## CdMgZn2Te4 [I-4]
r²SCAN results
theoretical minimum direct band gap: 1.885 eV